| compound | case | theory | remark | infrared intensity (per cell, field normal to the surface) [km/mol] |
|---|---|---|---|---|
| (101) surface of α-cristobalite SiO$_2$ with 4.9 Q³ silanols/nm² | band of the Mo-N stretch of NH2 bonded to Mo (mixed with the motion of the slab's own bonds; one mode per cell) at the reacting site after the step O-MoOCl3* + NH3 → O-MoOCl2(NH2)* + HCl (earlier: MoOCl4 binds at O-H and loses Cl as HCl), 1.6 nm² cell | DFT-PBEsol | not checked against measurements; the product may have lower forms; less sure, as it couples to atoms that were held | 0.1 |